Computed values

r²SCAN+rVV10 gives the ligand transfer F* + Al(C2H5)3 → C2H5* + AlF(C2H5)2, which hands C2H5 to a top Al atom (originally bonded to 2 O and 2 F) on amorphous Al2O3 with 7.2 F per nm² (1.11 nm² cell) (remark: not checked against measurements; one patch of a glass that a learned potential made; the surface is metastable, as it has a lower form) an energy of the most strongly bound state found relative to the separated reactants of -2.16 eV and an E(separated products) − E(most strongly bound state found) of 1.87 eV.